Simulation summary

| crystal | functional | remark | result |
|---|---|---|---|
| the gas-phase reaction CH3NC(CH3)NCH2 → CH3CNCH3 + CH2N | CCSD(T)//PBE0-D3(BJ) | not checked against measurements | molar reaction enthalpy at 298 K 310.6 kJ mol⁻¹ |
| gas-phase reaction Ga(NEtMe)3 + NH3 → Ga(NH2)(NEtMe)2 + HNEtMe | ωB97M(2)//PBE0-D3(BJ) | not checked against measurements | enthalpy change of the reaction at 298 K -4.3 kJ mol⁻¹ |
| the gas-phase reaction WOCl3 → WCl3 + O | CCSD(T)//PBE0-D3(BJ) | not checked against measurements | molar reaction enthalpy at 298 K 675.5 kJ mol⁻¹ |
| gas-phase ligand-exchange reaction MoO$_2$F$_2$ + AlI$_3$ → MoO$_2$FI + AlFI$_2$ | r²SCAN-D4//ωB97X-D3(BJ) | not checked against measurements | ΔH of reaction at 298 K -31.7 kJ mol⁻¹ |
| gas-phase reaction SnMe3(NEt2) → SnHMe3 + EtN=CHMe | r²SCAN-D4//PBE0-D3(BJ) | not checked against measurements | enthalpy change of the reaction at 298 K 69.8 kJ mol⁻¹ |
| gas-phase ligand exchange Ru(C2H5)Cp(CO)2 + AlH(CH3)2 → RuHCp(CO)2 + Al(C2H5)(CH3)2 | PBE0-D3(BJ)//ωB97X-D3(BJ) | not checked against measurements | ΔH of reaction at 298 K -60.3 kJ mol⁻¹ |
| gas-phase reaction In(NEtMe)3 → In(NHMe)(NEtMe)2 + C2H4 | r²SCAN-D4//PBE0-D3(BJ) | not checked against measurements | enthalpy change of the reaction at 298 K 85.0 kJ mol⁻¹ |
| gas-phase reaction InH3 + H2S → InH2(SH) + H2 | ωB97M-V//PBE0-D3(BJ) in PySCF | not checked against measurements | enthalpy change of the reaction at 298 K -79.2 kJ mol⁻¹ |